Simulation summary

* freestanding anatase (I41/amd) TiO₂ (101) slab with 6 cation layers, 2×1 surface cell, unpassivated surfaces, 1 Ba_Ti and 1 V_O per 39 Å² supercell, dopants in the first (outermost) cation layer: LDA on r²SCAN+rVV10 geometries (remark: the same calculation in r2SCAN+rVV10 missed its lab check) barium segregation energy from the film interior, negative if favorable -1.517 eV per Ba